{"formula": "MgCu2Sn", "sg": "Fm-3m, No. 225", "xc": "HSE06", "E_form [eV/atom]": -0.10}
{"formula": "TaVN2", "sg": "Cmc21", "xc": "PET-OMat-S (machine-learned potential)", "E_form [eV/atom]": -1.21}
{"formula": "Nb2W3C2N3", "sg": "P-6m2, No. 187", "xc": "r2SCAN", "E_form [eV/atom]": -0.55}
{"formula": "Ba2MgSi", "sg": "Amm2, No. 38", "xc": "LAK", "remark": "doubtful: it includes the strain energy of another functional's geometry", "E_form [eV/atom]": -0.19}
{"formula": "AlGeTe3", "sg": "P-31m, No. 162", "xc": "rVV10", "E_form [eV/atom]": -0.21}
{"formula": "NaCaInF6", "sg": "P3, No. 143", "xc": "vdW-DF-cx", "E_form [eV/atom]": -3.35}
{"formula": "HfSnO4", "sg": "I-4m2, No. 119", "xc": "SevenNet-0 (machine-learned potential)", "E_form [eV/atom]": -2.58}
{"formula": "ordered YCoSi0.5Ge0.5", "sg": "Imma, No. 74", "xc": "r2SCAN+rVV10", "E_form [eV/atom]": -0.68}
{"formula": "SrAg2GaZn", "sg": "Imm2, No. 44", "xc": "HSE06", "E_form [eV/atom]": -0.23}
{"formula": "Ti4Cr", "sg": "I4/m", "xc": "HSE06", "E_form [eV/atom]": 0.21}
{"formula": "Al5PBi2Sb2", "sg": "Imm2, No. 44", "xc": "LDA", "E_form [eV/atom]": -0.15}
{"formula": "CuAlTe2", "sg": "I-42d, No. 122", "xc": "r2SCAN-L", "E_form [eV/atom]": -0.41}
{"formula": "Al5Sb3Se3", "sg": "Pmm2", "xc": "LDA", "E_form [eV/atom]": -0.40}
{"formula": "ZrGaSe", "sg": "P4/nmm", "xc": "WC", "remark": "doubtful: it includes the strain energy of another functional's geometry", "E_form [eV/atom]": -1.04}
{"formula": "Ba4Ag3AuSb4", "sg": "C2, No. 5", "xc": "MS-PBEl", "remark": "doubtful: it includes the strain energy of another functional's geometry", "E_form [eV/atom]": -0.85}
{"formula": "In7P6As", "sg": "R3m, No. 160", "xc": "r2SCAN", "E_form [eV/atom]": -0.38}